GGA-PBE run on AgCuNiAl (F4̄3m), Ge_Al center, 1 in 8 finished: D(E) averaged from about 0.4 eV below to about 0.4 eV above E_F = 0.411 states/eV per atom
DFT-LDA run on MgIn₂ (C2/m), neutral Mg_In center, 27-atom cell finished: D(E) averaged from about 0.4 eV below to about 0.4 eV above E_F = 0.404 states/eV per atom
optB88-vdW run on IrPtGeSi (Pmc2₁) finished: D(E) averaged from about 0.4 eV below to about 0.4 eV above E_F = 0.180 states/eV per atom
r2SCAN+D3(BJ) run on Hf₂Sn₂S₃Te₅ (Pm) finished: D(E) averaged from about 0.4 eV below to about 0.4 eV above E_F = 0.254 states/eV per atom
PBE+D3(BJ) run on Hf₂Se₃Te (P3m1), neutral Hᵢ center, 24-atom cell (remark: doubtful) finished: D(E) averaged from about 0.4 eV below to about 0.4 eV above E_F = 0.187 states/eV per atom
TPSS run on Sr8GaHg7 (Fd-3m), far pair finished: D(E) averaged from about 0.4 eV below to about 0.4 eV above E_F = 0.657 states/eV per atom
GGA-PBE run on TiNbSi₄ (Amm2), Ge_Si center (site 4 of 4), 12.5% Ge finished: D(E) averaged from about 0.4 eV below to about 0.4 eV above E_F = 0.407 states/eV per atom
rev-vdW-DF2 run on Bi2Se (P-3m1), Fe substituting for Bi (site 3 of 4), 12.5% Fe finished: D(E) averaged from about 0.4 eV below to about 0.4 eV above E_F = 0.652 states/eV per atom, spin polarization P close to the Fermi level = -26.24 %, M_tot per cell = 2.399 Bohr magnetons, maximum local spin moment = 2.388 Bohr magnetons
r²SCAN run on Li₂LaAl (Fm3̄m), neutral La_Al center, 32-atom cell finished: D(E) averaged from about 0.4 eV below to about 0.4 eV above E_F = 0.439 states/eV per atom
vdW-DF-cx run on V₂WMoS₈ (Pmm2) (remark: doubtful: the average over energy may be far from the value at the Fermi level itself, and can even change the other way) finished: D(E) averaged from about 0.4 eV below to about 0.4 eV above E_F = 0.457 states/eV per atom
GGA-PBEsol run on Ga₂NP (P3m1), C_P center, 1 in 9 finished: D(E) averaged from about 0.4 eV below to about 0.4 eV above E_F = 0.100 states/eV per atom
BLYP run on Ta₂NbSi₆ (C222) finished: D(E) averaged from about 0.4 eV below to about 0.4 eV above E_F = 0.306 states/eV per atom
GGA-PBE run on TaNbN₂ (P6̄m2) finished: D(E) averaged from about 0.4 eV below to about 0.4 eV above E_F = 0.187 states/eV per atom
r2SCAN+SOC run on Hf2W2C3 (R-3m), N substituting for C (next to 3 Hf and 3 W), 1 in 12 finished: D(E) averaged from about 0.4 eV below to about 0.4 eV above E_F = 0.418 states/eV per atom
TPSS run on LiAg₃ (P6₃/mmc), Cu_Li center, 25% Cu (remark: doubtful) finished: D(E) averaged from about 0.4 eV below to about 0.4 eV above E_F = 0.287 states/eV per atom
optB88-vdW run on HfTi₂N₂O (I4mm) finished: D(E) averaged from about 0.4 eV below to about 0.4 eV above E_F = 0.447 states/eV per atom
r²SCAN run on Ta₄Nb₂CN₂ (C2) finished: D(E) averaged from about 0.4 eV below to about 0.4 eV above E_F = 0.320 states/eV per atom, formation energy referenced to the P3̄1m phases of Ta₆CN₂ and Nb₆CN₂ = -3.604 meV per atom
optB88-vdW run on TaPt₃S₂Se₆ (Pm), neutral V_Pt center (next to 2 S, 4 Se and 2 Ta), 36-atom cell finished: D(E) averaged from about 0.4 eV below to about 0.4 eV above E_F = 0.266 states/eV per atom
r²SCAN run on Nb₅C₂N₃ (Cm), Ti_Nb center (site 3 of 5), 1 in 15 finished: D(E) averaged from about 0.4 eV below to about 0.4 eV above E_F = 0.470 states/eV per atom
WC run on Mn2RuPtP2 (Pmn21) finished: D(E) averaged from about 0.4 eV below to about 0.4 eV above E_F = 0.447 states/eV per atom, spin polarization P close to the Fermi level = -21.49 %, maximum local spin moment = 3.050 Bohr magnetons
GGA-PBE run on SnGe5 (P3m1), Mn substituting for Sn, 1 in 4 (remark: doubtful) finished: D(E) averaged from about 0.4 eV below to about 0.4 eV above E_F = 0.172 states/eV per atom, spin polarization P close to the Fermi level = 28.13 %
GGA-PBEsol run on TiWCP (R3m), As_P center, 1 in 7 finished: D(E) averaged from about 0.4 eV below to about 0.4 eV above E_F = 0.496 states/eV per atom
GGA-PBEsol run on Ge7C (P3m1), neutral Ge vacancy (site 7 of 7), 32-atom cell (remark: doubtful) finished: D(E) averaged from about 0.4 eV below to about 0.4 eV above E_F = 0.224 states/eV per atom
r²SCAN run on Hf₂CoNi₂PtSi₄ (Cm) finished: D(E) averaged from about 0.4 eV below to about 0.4 eV above E_F = 0.398 states/eV per atom, spin polarization P close to the Fermi level = -6.75 %, maximum local spin moment = 1.067 Bohr magnetons